Relaxed structures from a DFT study of the reaction TiCl4 → TiCl3* + Cl* (dissociative adsorption) on bare monoclinic WO3(001)

They can include metastable forms and reference structures, such as a clean host or a free molecule. Learned potentials proposed many of the starting structures, and made any amorphous part.

A slab (Cl4O96TiW32), relaxed in r2SCAN+rVV10 with the first 64 atoms held:
133
Lattice="10.4162 0 0 -0.0416 10.4161 0 0 0 32.5" pbc="T T F"
O 4.424 1.112 6
O 9.318 1.441 6.007
O 9.612 6.32 6
O 4.089 6.649 6.007
W 4.149 1.048 7.661
W 9.277 1.123 7.662
O 8.126 4.812 7.746
O 2.88 4.854 7.699
W 4.048 6.331 7.662
W 9.336 6.256 7.661
O 2.897 10.02 7.746
O 8.067 10.062 7.699
O 2.665 2.281 7.782
O 5.561 5.127 7.781
O 7.852 7.489 7.782
O 0.332 10.335 7.781
O 7.856 2.3 8.171
O 0.109 2.528 8.24
O 5.28 2.561 8.194
O 0.368 5.108 8.168
O 2.628 7.508 8.171
O 5.297 7.737 8.24
O 0.051 7.769 8.194
O 5.555 10.316 8.168
W 1.564 3.659 8.407
W 6.673 3.763 8.408
W 6.751 8.867 8.407
W 1.444 8.971 8.408
O 9.296 0.739 9.964
O 3.805 1.02 9.976
O 4.067 5.947 9.964
O 8.992 6.228 9.976
O 1.916 3.687 10.095
O 6.723 4.072 10.104
O 7.103 8.895 10.095
O 1.494 9.28 10.104
W 4.215 0.994 11.665
W 9.344 1.102 11.664
O 0.459 2.131 11.727
O 5.624 2.179 11.666
O 8.207 2.538 11.728
O 0.05 4.708 11.725
W 9.402 6.202 11.665
W 4.115 6.31 11.664
O 5.646 7.339 11.727
O 0.395 7.387 11.666
O 2.979 7.746 11.728
O 5.237 9.916 11.725
O 3.039 2.491 12.233
O 5.211 4.751 12.222
O 2.626 5.152 12.223
O 8.226 7.699 12.233
O -0.018 9.959 12.222
O 7.813 10.36 12.223
W 1.601 3.622 12.293
W 6.707 3.693 12.293
O 7.883 5.107 12.284
W 6.788 8.83 12.293
W 1.478 8.902 12.293
O 2.654 10.315 12.284
O 4.554 1.029 13.857
O 9.432 1.367 13.868
O 9.741 6.237 13.857
O 4.203 6.575 13.868
O 6.737 3.256 13.977
O 1.203 3.59 13.992
O 1.497 8.467 13.976
O 6.385 8.797 13.985
W 4.149 0.975 15.548
O 3.069 4.711 15.537
O 8.248 9.928 15.537
W 9.444 0.925 15.558
O 2.717 2.119 15.598
O 8.322 4.678 15.632
O 5.734 5.091 15.62
W 4.221 6.137 15.551
W 9.336 6.2 15.556
O 7.907 7.339 15.596
O 3.087 9.869 15.594
O 0.502 10.302 15.653
O 7.964 2.098 16.107
O 5.285 2.486 16.108
W 1.541 3.616 16.149
O 0.498 5.12 16.12
O 2.728 7.292 16.085
O 0.063 7.701 16.122
O 5.677 10.331 16.113
O 0.137 2.451 16.185
W 6.798 3.521 16.167
O 5.319 7.653 16.184
W 1.583 8.728 16.181
W 6.727 8.825 16.175
O 3.838 0.887 17.722
O 4.172 5.804 17.727
O 9.386 0.57 17.755
O 2.012 3.584 17.846
O 9.043 6.185 17.76
O 6.808 3.889 17.864
O 7.175 8.804 17.853
O 1.673 9.071 17.88
W 4.192 0.9 19.413
W 9.437 0.98 19.44
O 0.178 2.405 19.406
O 0.452 5.013 19.447
W 4.232 6.188 19.412
W 9.389 6.133 19.458
O 5.377 7.603 19.521
O 7.94 2.095 19.6
O 5.62 10.233 19.586
O 5.281 2.4 19.676
O 2.784 7.311 19.75
O 0.122 7.609 19.678
O 2.76 2.079 20.025
W 1.662 3.575 19.972
O 8.277 4.696 19.976
O 0.401 10.26 20.01
W 6.776 3.545 20.136
O 3.055 4.772 20.09
O 5.59 5.058 20.068
O 7.979 7.288 20.078
O 3.079 9.954 20.117
O 8.252 9.995 20.146
W 1.552 8.773 20.203
W 6.855 8.781 20.164
O 1.106 3.599 21.632
O 6.783 3.292 21.804
O 6.434 8.774 21.797
O 1.492 8.549 21.871
Cl 9.525 1.653 22.297
Cl 9.852 5.85 22.311
Ti 10.165 3.708 23.135
Cl 8.464 3.844 24.508
Cl 1.361 3.58 24.584

A slab (Cl4O96TiW32), relaxed in r2SCAN+rVV10 with the first 64 atoms held:
133
Lattice="10.4162 0 0 -0.0416 10.4161 0 0 0 32.5" pbc="T T F"
O 4.424 1.112 6
O 9.318 1.441 6.007
O 9.612 6.32 6
O 4.089 6.649 6.007
W 4.149 1.048 7.661
W 9.277 1.123 7.662
O 8.126 4.812 7.746
O 2.88 4.854 7.699
W 4.048 6.331 7.662
W 9.336 6.256 7.661
O 2.897 10.02 7.746
O 8.067 10.062 7.699
O 2.665 2.281 7.782
O 5.561 5.127 7.781
O 7.852 7.489 7.782
O 0.332 10.335 7.781
O 7.856 2.3 8.171
O 0.109 2.528 8.24
O 5.28 2.561 8.194
O 0.368 5.108 8.168
O 2.628 7.508 8.171
O 5.297 7.737 8.24
O 0.051 7.769 8.194
O 5.555 10.316 8.168
W 1.564 3.659 8.407
W 6.673 3.763 8.408
W 6.751 8.867 8.407
W 1.444 8.971 8.408
O 9.296 0.739 9.964
O 3.805 1.02 9.976
O 4.067 5.947 9.964
O 8.992 6.228 9.976
O 1.916 3.687 10.095
O 6.723 4.072 10.104
O 7.103 8.895 10.095
O 1.494 9.28 10.104
W 4.215 0.994 11.665
W 9.344 1.102 11.664
O 0.459 2.131 11.727
O 5.624 2.179 11.666
O 8.207 2.538 11.728
O 0.05 4.708 11.725
W 9.402 6.202 11.665
W 4.115 6.31 11.664
O 5.646 7.339 11.727
O 0.395 7.387 11.666
O 2.979 7.746 11.728
O 5.237 9.916 11.725
O 3.039 2.491 12.233
O 5.211 4.751 12.222
O 2.626 5.152 12.223
O 8.226 7.699 12.233
O -0.018 9.959 12.222
O 7.813 10.36 12.223
W 1.601 3.622 12.293
W 6.707 3.693 12.293
O 7.883 5.107 12.284
W 6.788 8.83 12.293
W 1.478 8.902 12.293
O 2.654 10.315 12.284
O 4.554 1.029 13.857
O 9.432 1.367 13.868
O 9.741 6.237 13.857
O 4.203 6.575 13.868
O 6.74 3.257 13.976
O 1.202 3.589 13.992
O 1.501 8.468 13.976
O 6.384 8.799 13.985
W 4.149 0.982 15.548
O 3.072 4.708 15.534
O 8.249 9.927 15.536
W 9.445 0.924 15.558
O 2.713 2.117 15.597
O 8.324 4.681 15.643
O 5.738 5.093 15.617
W 4.223 6.135 15.551
W 9.337 6.208 15.556
O 7.904 7.339 15.592
O 3.091 9.87 15.601
O 0.504 10.304 15.653
O 7.962 2.097 16.107
O 5.283 2.49 16.099
W 1.538 3.62 16.148
O 0.501 5.124 16.116
O 2.727 7.289 16.089
O 0.063 7.707 16.112
O 5.678 10.335 16.118
O 0.135 2.454 16.188
W 6.801 3.523 16.167
O 5.316 7.656 16.183
W 1.589 8.73 16.18
W 6.724 8.827 16.174
O 3.841 0.897 17.728
O 4.19 5.794 17.721
O 9.385 0.568 17.751
O 2.014 3.592 17.844
O 9.062 6.199 17.755
O 6.799 3.878 17.866
O 7.177 8.8 17.851
O 1.671 9.071 17.88
W 4.224 0.843 19.412
W 9.481 0.928 19.446
O 0.169 4.654 19.437
W 4.276 6.133 19.414
W 9.428 6.084 19.446
O 0.52 2.057 19.452
O 5.612 2.067 19.65
O 8.279 2.362 19.59
O 0.452 7.274 19.634
O 5.71 7.255 19.569
O 5.362 9.876 19.573
O 3.11 7.556 19.736
O 3.106 2.337 20.045
W 1.706 3.531 19.972
O 2.777 5.033 20.031
O 7.997 4.978 20.004
O 0.144 9.914 20.019
W 6.821 3.509 20.138
O 5.316 4.718 20.084
O 8.328 7.546 20.095
O 7.986 10.243 20.093
W 1.596 8.713 20.199
W 6.903 8.735 20.163
O 2.827 10.197 20.152
O 1.173 3.503 21.639
O 6.884 3.235 21.801
O 6.505 8.691 21.802
O 1.563 8.445 21.861
Cl 9.628 1.517 22.299
Cl 9.854 5.697 22.325
Ti 10.239 3.575 23.153
Cl 1.459 3.479 24.581
Cl 8.558 3.66 24.554

A slab (Cl4O96TiW32), relaxed in r2SCAN+rVV10 with the first 64 atoms held:
133
Lattice="10.4162 0 0 -0.0416 10.4161 0 0 0 32.5" pbc="T T F"
O 4.424 1.112 6
O 9.318 1.441 6.007
O 9.612 6.32 6
O 4.089 6.649 6.007
W 4.149 1.048 7.661
W 9.277 1.123 7.662
O 8.126 4.812 7.746
O 2.88 4.854 7.699
W 4.048 6.331 7.662
W 9.336 6.256 7.661
O 2.897 10.02 7.746
O 8.067 10.062 7.699
O 2.665 2.281 7.782
O 5.561 5.127 7.781
O 7.852 7.489 7.782
O 0.332 10.335 7.781
O 7.856 2.3 8.171
O 0.109 2.528 8.24
O 5.28 2.561 8.194
O 0.368 5.108 8.168
O 2.628 7.508 8.171
O 5.297 7.737 8.24
O 0.051 7.769 8.194
O 5.555 10.316 8.168
W 1.564 3.659 8.407
W 6.673 3.763 8.408
W 6.751 8.867 8.407
W 1.444 8.971 8.408
O 9.296 0.739 9.964
O 3.805 1.02 9.976
O 4.067 5.947 9.964
O 8.992 6.228 9.976
O 1.916 3.687 10.095
O 6.723 4.072 10.104
O 7.103 8.895 10.095
O 1.494 9.28 10.104
W 4.215 0.994 11.665
W 9.344 1.102 11.664
O 0.459 2.131 11.727
O 5.624 2.179 11.666
O 8.207 2.538 11.728
O 0.05 4.708 11.725
W 9.402 6.202 11.665
W 4.115 6.31 11.664
O 5.646 7.339 11.727
O 0.395 7.387 11.666
O 2.979 7.746 11.728
O 5.237 9.916 11.725
O 3.039 2.491 12.233
O 5.211 4.751 12.222
O 2.626 5.152 12.223
O 8.226 7.699 12.233
O -0.018 9.959 12.222
O 7.813 10.36 12.223
W 1.601 3.622 12.293
W 6.707 3.693 12.293
O 7.883 5.107 12.284
W 6.788 8.83 12.293
W 1.478 8.902 12.293
O 2.654 10.315 12.284
O 4.554 1.029 13.857
O 9.432 1.367 13.868
O 9.741 6.237 13.857
O 4.203 6.575 13.868
O 6.749 3.257 13.976
O 1.217 3.606 13.994
O 1.515 8.468 13.977
O 6.398 8.809 13.987
W 9.468 0.927 15.551
W 4.16 1.001 15.552
O 2.713 2.125 15.6
O 3.086 4.719 15.611
O 8.339 4.68 15.649
O 5.759 5.099 15.605
W 4.253 6.141 15.555
W 9.345 6.215 15.561
O 7.911 7.343 15.615
O 3.106 9.883 15.621
O 8.264 9.923 15.571
O 0.518 10.307 15.628
O 7.956 2.081 16.109
O 0.11 2.47 16.132
O 5.284 2.513 16.098
O 0.506 5.133 16.133
O 2.742 7.295 16.116
O 0.075 7.713 16.11
O 5.319 7.681 16.144
O 5.688 10.356 16.115
W 6.825 3.519 16.176
W 1.535 3.621 16.158
W 1.608 8.73 16.179
W 6.732 8.847 16.183
O 9.468 0.614 17.744
O 4.338 5.864 17.731
O 3.877 0.942 17.755
O 9.062 6.204 17.772
O 1.91 3.486 17.863
O 6.842 3.868 17.876
O 7.123 8.81 17.875
O 1.663 9.107 17.875
W 4.22 0.926 19.448
W 4.276 6.083 19.443
W 9.467 0.854 19.453
O 0.12 4.656 19.502
W 9.425 6.15 19.467
O 0.467 7.301 19.58
O 5.633 2.099 19.671
O 8.319 2.375 19.682
O 5.686 7.278 19.734
O 3.125 7.596 19.703
O 5.331 9.919 19.681
O 0.456 2.058 19.807
O 2.725 5.053 19.762
W 1.634 3.555 20.037
O 0.121 9.906 20.026
O 3.093 2.386 20.078
O 5.324 4.697 20.057
O 7.983 5.038 20.057
O 8.322 7.611 20.075
O 2.792 10.253 20.148
O 7.961 10.287 20.074
W 6.894 3.521 20.182
W 1.672 8.713 20.165
W 6.834 8.74 20.212
O 1.44 3.884 21.739
O 6.89 3.265 21.849
O 1.602 8.422 21.824
O 6.575 8.747 21.877
Cl 9.899 5.961 22.273
Cl 3.529 5.839 22.588
Ti 1.458 5.3 23.293
Cl 1.398 3.589 24.645
Cl 1.303 6.877 24.803

A slab (Cl4O96TiW32), relaxed in r2SCAN+rVV10 with the first 64 atoms held:
133
Lattice="10.4162 0 0 -0.0416 10.4161 0 0 0 32.5" pbc="T T F"
O 4.424 1.112 6
O 9.318 1.441 6.007
O 9.612 6.32 6
O 4.089 6.649 6.007
W 4.149 1.048 7.661
W 9.276 1.123 7.662
O 8.126 4.812 7.746
O 2.88 4.854 7.699
W 4.048 6.331 7.662
W 9.336 6.256 7.661
O 2.897 10.02 7.746
O 8.067 10.062 7.699
O 2.665 2.281 7.782
O 5.56 5.126 7.781
O 7.852 7.489 7.782
O 0.332 10.335 7.781
O 7.856 2.3 8.171
O 0.109 2.528 8.24
O 5.28 2.56 8.194
O 0.368 5.108 8.168
O 2.628 7.508 8.171
O 5.297 7.736 8.24
O 0.051 7.768 8.194
O 5.555 10.316 8.168
W 1.564 3.659 8.407
W 6.672 3.763 8.408
W 6.751 8.867 8.407
W 1.444 8.971 8.408
O 9.296 0.739 9.964
O 3.805 1.02 9.976
O 4.067 5.947 9.964
O 8.992 6.228 9.976
O 1.916 3.687 10.095
O 6.723 4.072 10.104
O 7.103 8.895 10.095
O 1.494 9.28 10.104
W 4.214 0.994 11.665
W 9.344 1.102 11.664
O 0.459 2.131 11.727
O 5.624 2.179 11.666
O 8.207 2.538 11.728
O 0.05 4.708 11.725
W 9.402 6.202 11.665
W 4.115 6.31 11.664
O 5.646 7.339 11.727
O 0.395 7.387 11.666
O 2.978 7.746 11.728
O 5.237 9.916 11.725
O 3.039 2.491 12.233
O 5.211 4.751 12.222
O 2.626 5.152 12.223
O 8.226 7.699 12.233
O -0.018 9.959 12.222
O 7.813 10.36 12.223
W 1.601 3.622 12.293
W 6.707 3.694 12.293
O 7.883 5.107 12.284
W 6.788 8.83 12.293
W 1.478 8.902 12.293
O 2.654 10.315 12.284
O 4.554 1.029 13.857
O 9.432 1.367 13.868
O 9.741 6.237 13.857
O 4.203 6.575 13.868
O 6.739 3.257 13.977
O 1.202 3.588 13.992
O 1.501 8.468 13.976
O 6.384 8.798 13.986
W 4.15 0.98 15.549
O 3.07 4.71 15.534
O 8.248 9.928 15.535
W 9.444 0.924 15.558
O 2.714 2.118 15.599
O 8.323 4.681 15.641
O 5.737 5.093 15.616
W 4.222 6.135 15.55
W 9.338 6.206 15.557
O 7.905 7.339 15.594
O 3.09 9.87 15.599
O 0.503 10.304 15.652
O 7.962 2.098 16.108
O 5.283 2.489 16.101
W 1.539 3.617 16.148
O 0.501 5.123 16.116
O 2.728 7.291 16.091
O 0.064 7.706 16.114
O 5.677 10.333 16.117
O 0.135 2.453 16.189
W 6.8 3.523 16.167
O 5.317 7.655 16.184
W 1.587 8.731 16.181
W 6.725 8.825 16.174
O 3.841 0.895 17.728
O 4.189 5.792 17.72
O 9.385 0.566 17.752
O 2.015 3.591 17.844
O 9.062 6.196 17.755
O 6.799 3.882 17.866
O 7.179 8.799 17.851
O 1.669 9.076 17.881
W 4.228 0.843 19.411
W 9.475 0.932 19.446
O 0.173 4.654 19.437
W 4.271 6.136 19.412
W 9.433 6.084 19.445
O 0.52 2.056 19.453
O 5.613 2.069 19.643
O 8.276 2.36 19.585
O 0.452 7.276 19.63
O 5.709 7.254 19.568
O 5.366 9.876 19.572
O 3.107 7.554 19.727
O 3.106 2.332 20.046
W 1.706 3.527 19.972
O 2.781 5.029 20.032
O 8.003 4.974 20.008
O 0.146 9.917 20.025
W 6.817 3.516 20.138
O 5.318 4.72 20.088
O 8.327 7.54 20.095
O 7.99 10.238 20.095
W 1.593 8.72 20.199
W 6.903 8.732 20.162
O 2.833 10.193 20.154
O 1.174 3.501 21.639
O 6.881 3.232 21.8
O 6.503 8.688 21.801
O 1.566 8.442 21.859
Cl 9.624 1.521 22.299
Cl 9.862 5.7 22.326
Ti 10.24 3.578 23.154
Cl 1.458 3.479 24.583
Cl 8.557 3.666 24.553

A slab (Cl4O96TiW32), relaxed in r2SCAN+rVV10 with the first 64 atoms held:
133
Lattice="10.4162 0 0 -0.0416 10.4161 0 0 0 32.5" pbc="T T F"
O 4.424 1.112 6
O 9.318 1.441 6.007
O 9.612 6.32 6
O 4.089 6.649 6.007
W 4.149 1.048 7.661
W 9.277 1.123 7.662
O 8.126 4.812 7.746
O 2.88 4.854 7.699
W 4.048 6.331 7.662
W 9.336 6.256 7.661
O 2.897 10.02 7.746
O 8.067 10.062 7.699
O 2.665 2.281 7.782
O 5.561 5.127 7.781
O 7.852 7.489 7.782
O 0.332 10.335 7.781
O 7.856 2.3 8.171
O 0.109 2.528 8.24
O 5.28 2.561 8.194
O 0.368 5.108 8.168
O 2.628 7.508 8.171
O 5.297 7.737 8.24
O 0.051 7.769 8.194
O 5.555 10.316 8.168
W 1.564 3.659 8.407
W 6.673 3.763 8.408
W 6.751 8.867 8.407
W 1.444 8.971 8.408
O 9.296 0.739 9.964
O 3.805 1.02 9.976
O 4.067 5.947 9.964
O 8.992 6.228 9.976
O 1.916 3.687 10.095
O 6.723 4.072 10.104
O 7.103 8.895 10.095
O 1.494 9.28 10.104
W 4.215 0.994 11.665
W 9.344 1.102 11.664
O 0.459 2.131 11.727
O 5.624 2.179 11.666
O 8.207 2.538 11.728
O 0.05 4.708 11.725
W 9.402 6.202 11.665
W 4.115 6.31 11.664
O 5.646 7.339 11.727
O 0.395 7.387 11.666
O 2.979 7.746 11.728
O 5.237 9.916 11.725
O 3.039 2.491 12.233
O 5.211 4.751 12.222
O 2.626 5.152 12.223
O 8.226 7.699 12.233
O -0.018 9.959 12.222
O 7.813 10.36 12.223
W 1.601 3.622 12.293
W 6.707 3.693 12.293
O 7.883 5.107 12.284
W 6.788 8.83 12.293
W 1.478 8.902 12.293
O 2.654 10.315 12.284
O 4.554 1.029 13.857
O 9.432 1.367 13.868
O 9.741 6.237 13.857
O 4.203 6.575 13.868
O 6.746 3.254 13.973
O 1.197 3.605 13.994
O 1.509 8.463 13.974
O 6.379 8.812 13.984
W 4.141 1.005 15.547
O 3.078 4.694 15.521
W 4.242 6.124 15.546
W 9.46 0.915 15.577
O 2.699 2.122 15.58
O 8.335 4.689 15.64
O 5.754 5.098 15.586
W 9.319 6.236 15.551
O 7.882 7.346 15.573
O 3.101 9.873 15.606
O 8.25 9.925 15.579
O 0.515 10.302 15.647
O 7.958 2.098 16.103
O 0.135 2.483 16.149
O 5.28 2.508 16.093
W 1.526 3.649 16.104
O 0.504 5.146 16.113
O 2.716 7.26 16.08
O 0.056 7.722 16.105
O 5.286 7.666 16.149
O 5.668 10.351 16.128
W 6.819 3.52 16.162
W 1.611 8.715 16.168
W 6.697 8.841 16.167
O 3.829 0.963 17.728
O 4.233 5.743 17.703
O 9.042 6.227 17.744
O 9.447 0.66 17.762
O 1.992 3.608 17.834
O 6.828 3.909 17.853
O 7.084 8.745 17.852
O 1.725 9.044 17.865
W 4.175 0.991 19.421
W 4.247 5.97 19.42
W 9.354 6.246 19.447
W 9.43 0.738 19.544
O 0.595 2.008 19.488
O 8.349 2.398 19.528
O 0.123 4.641 19.51
O 5.685 2.034 19.593
O 0.506 7.21 19.605
O 5.688 7.196 19.694
O 3.18 7.559 19.737
O 5.252 9.878 19.685
W 1.525 3.502 19.807
O 0.136 9.765 19.849
O 7.863 10.211 19.895
O 3.143 2.423 20.008
O 5.35 4.65 20.033
O 2.743 5.048 19.95
O 8.317 7.637 20.023
W 6.97 3.46 20.106
O 8.033 5.028 20.056
W 1.724 8.679 20.149
O 2.778 10.251 20.122
W 6.672 8.727 20.155
O 1.291 3.556 21.669
O 6.962 3.166 21.768
O 1.601 8.45 21.816
O 6.519 8.731 21.835
Cl 9.613 1.215 21.894
Cl 9.828 6.022 22.419
Ti 1.033 4.638 23.055
Cl 2.892 5.734 23.338
Cl 0.486 3.526 24.829

A slab (Cl4O96TiW32), relaxed in r2SCAN+rVV10 with the first 64 atoms held:
133
Lattice="10.4162 0 0 -0.0416 10.4161 0 0 0 32.5" pbc="T T F"
O 4.424 1.112 6
O 9.318 1.441 6.007
O 9.612 6.32 6
O 4.089 6.649 6.007
W 4.149 1.048 7.661
W 9.277 1.123 7.662
O 8.126 4.812 7.746
O 2.88 4.854 7.699
W 4.048 6.331 7.662
W 9.336 6.256 7.661
O 2.897 10.02 7.746
O 8.067 10.062 7.699
O 2.665 2.281 7.782
O 5.561 5.127 7.781
O 7.852 7.489 7.782
O 0.332 10.335 7.781
O 7.856 2.3 8.171
O 0.109 2.528 8.24
O 5.28 2.561 8.194
O 0.368 5.108 8.168
O 2.628 7.508 8.171
O 5.297 7.737 8.24
O 0.051 7.769 8.194
O 5.555 10.316 8.168
W 1.564 3.659 8.407
W 6.673 3.763 8.408
W 6.751 8.867 8.407
W 1.444 8.971 8.408
O 9.296 0.739 9.964
O 3.805 1.02 9.976
O 4.067 5.947 9.964
O 8.992 6.228 9.976
O 1.916 3.687 10.095
O 6.723 4.072 10.104
O 7.103 8.895 10.095
O 1.494 9.28 10.104
W 4.215 0.994 11.665
W 9.344 1.102 11.664
O 0.459 2.131 11.727
O 5.624 2.179 11.666
O 8.207 2.538 11.728
O 0.05 4.708 11.725
W 9.402 6.202 11.665
W 4.115 6.31 11.664
O 5.646 7.339 11.727
O 0.395 7.387 11.666
O 2.979 7.746 11.728
O 5.237 9.916 11.725
O 3.039 2.491 12.233
O 5.211 4.751 12.222
O 2.626 5.152 12.223
O 8.226 7.699 12.233
O -0.018 9.959 12.222
O 7.813 10.36 12.223
W 1.601 3.622 12.293
W 6.707 3.693 12.293
O 7.883 5.107 12.284
W 6.788 8.83 12.293
W 1.478 8.902 12.293
O 2.654 10.315 12.284
O 4.554 1.029 13.857
O 9.432 1.367 13.868
O 9.741 6.237 13.857
O 4.203 6.575 13.868
O 6.746 3.254 13.973
O 1.197 3.605 13.994
O 1.509 8.463 13.974
O 6.379 8.812 13.983
W 4.142 1.006 15.548
O 3.079 4.692 15.52
W 4.241 6.123 15.545
W 9.46 0.914 15.576
O 2.699 2.121 15.58
O 8.336 4.689 15.641
O 5.755 5.097 15.585
W 9.321 6.237 15.551
O 7.882 7.345 15.573
O 3.102 9.873 15.606
O 8.25 9.924 15.578
O 0.515 10.303 15.646
O 7.958 2.097 16.103
O 5.281 2.508 16.091
W 1.526 3.647 16.105
O 0.504 5.145 16.113
O 2.716 7.259 16.079
O 0.056 7.722 16.102
O 5.668 10.35 16.127
O 0.135 2.483 16.15
W 6.821 3.521 16.161
O 5.286 7.665 16.15
W 1.613 8.716 16.165
W 6.696 8.84 16.166
O 3.831 0.963 17.724
O 4.233 5.741 17.703
O 9.044 6.228 17.743
O 9.447 0.659 17.762
O 1.992 3.607 17.834
O 6.828 3.909 17.852
O 7.085 8.745 17.851
O 1.726 9.044 17.863
W 4.177 0.991 19.417
W 4.247 5.969 19.42
W 9.356 6.246 19.447
W 9.43 0.737 19.544
O 0.594 2.008 19.488
O 8.349 2.397 19.526
O 0.123 4.64 19.51
O 5.685 2.034 19.591
O 0.506 7.21 19.605
O 5.688 7.195 19.693
O 3.18 7.558 19.735
O 5.253 9.878 19.682
W 1.525 3.502 19.807
O 0.137 9.765 19.85
O 7.863 10.21 19.895
O 3.143 2.422 20.006
O 5.351 4.649 20.033
O 2.744 5.047 19.951
O 8.316 7.636 20.024
W 6.971 3.46 20.105
O 8.034 5.027 20.055
W 1.725 8.68 20.148
O 2.779 10.251 20.118
W 6.672 8.726 20.154
O 1.292 3.555 21.669
O 6.965 3.164 21.766
O 1.604 8.451 21.815
O 6.517 8.731 21.834
Cl 9.612 1.214 21.894
Cl 9.825 6.02 22.418
Ti 1.028 4.635 23.056
Cl 2.883 5.735 23.347
Cl 0.478 3.52 24.827

A slab (Cl4O96TiW32), relaxed in r2SCAN+rVV10 with the first 64 atoms held:
133
Lattice="10.4162 0 0 -0.0416 10.4161 0 0 0 32.5" pbc="T T F"
O 4.424 1.112 6
O 9.318 1.441 6.007
O 9.612 6.32 6
O 4.089 6.649 6.007
W 4.149 1.048 7.661
W 9.276 1.123 7.662
O 8.126 4.812 7.746
O 2.88 4.854 7.699
W 4.048 6.331 7.662
W 9.336 6.256 7.661
O 2.897 10.02 7.746
O 8.067 10.062 7.699
O 2.665 2.281 7.782
O 5.56 5.126 7.781
O 7.852 7.489 7.782
O 0.332 10.335 7.781
O 7.856 2.3 8.171
O 0.109 2.528 8.24
O 5.28 2.56 8.194
O 0.368 5.108 8.168
O 2.628 7.508 8.171
O 5.297 7.736 8.24
O 0.051 7.768 8.194
O 5.555 10.316 8.168
W 1.564 3.659 8.407
W 6.672 3.763 8.408
W 6.751 8.867 8.407
W 1.444 8.971 8.408
O 9.296 0.739 9.964
O 3.805 1.02 9.976
O 4.067 5.947 9.964
O 8.992 6.228 9.976
O 1.916 3.687 10.095
O 6.723 4.072 10.104
O 7.103 8.895 10.095
O 1.494 9.28 10.104
W 4.214 0.994 11.665
W 9.344 1.102 11.664
O 0.459 2.131 11.727
O 5.624 2.179 11.666
O 8.207 2.538 11.728
O 0.05 4.708 11.725
W 9.402 6.202 11.665
W 4.115 6.31 11.664
O 5.646 7.339 11.727
O 0.395 7.387 11.666
O 2.978 7.746 11.728
O 5.237 9.916 11.725
O 3.039 2.491 12.233
O 5.211 4.751 12.222
O 2.626 5.152 12.223
O 8.226 7.699 12.233
O -0.018 9.959 12.222
O 7.813 10.36 12.223
W 1.601 3.622 12.293
W 6.707 3.694 12.293
O 7.883 5.107 12.284
W 6.788 8.83 12.293
W 1.478 8.902 12.293
O 2.654 10.315 12.284
O 4.554 1.029 13.857
O 9.432 1.367 13.868
O 9.741 6.237 13.857
O 4.203 6.575 13.868
O 6.744 3.25 13.973
O 1.195 3.608 13.993
O 1.514 8.465 13.974
O 6.366 8.815 13.982
O 3.07 4.695 15.518
W 4.239 6.116 15.541
W 9.316 6.237 15.544
O 7.874 7.336 15.544
O 8.237 9.922 15.546
W 9.454 0.906 15.574
W 4.144 1.017 15.557
O 2.702 2.127 15.565
O 8.339 4.68 15.619
O 5.753 5.093 15.571
O 3.099 9.885 15.646
O 0.509 10.293 15.643
O 7.956 2.097 16.104
O 5.287 2.51 16.106
W 1.524 3.638 16.121
O 0.493 5.133 16.142
O 2.715 7.26 16.069
O 0.05 7.713 16.087
W 6.692 8.838 16.15
O 0.137 2.469 16.155
W 6.83 3.528 16.154
O 5.284 7.661 16.151
W 1.609 8.71 16.161
O 5.659 10.347 16.155
O 9.418 0.632 17.73
O 4.229 5.738 17.687
O 8.989 6.243 17.724
O 3.798 1.045 17.781
O 2.027 3.563 17.835
O 6.863 3.967 17.836
O 7.133 8.719 17.821
O 1.685 8.988 17.868
O 0.593 1.982 19.399
W 4.226 5.956 19.404
W 9.306 6.264 19.422
W 9.432 0.722 19.513
W 4.234 0.969 19.464
O 5.679 2.104 19.469
O 8.361 2.423 19.476
O 0.049 4.626 19.533
O 5.25 9.859 19.499
O 5.673 7.21 19.644
O 0.469 7.148 19.676
W 1.435 3.52 19.816
O 3.154 7.525 19.756
O 0.09 9.722 19.821
O 2.724 5.007 19.887
O 7.825 10.241 19.858
O 5.364 4.675 20.017
O 8.313 7.665 20.043
O 2.726 10.221 20.024
W 6.986 3.464 20.062
O 8.05 5.065 20.141
W 1.713 8.677 20.146
W 6.67 8.723 20.095
O 3.141 2.388 20.244
O 1.4 3.42 21.622
O 6.942 3.098 21.707
Cl 9.598 1.216 21.839
O 1.601 8.504 21.821
O 6.436 8.778 21.764
Cl 4.664 0.918 22.116
Ti 2.974 2.533 22.271
Cl 4.061 4.249 23.035
Cl 2.004 1.539 23.94
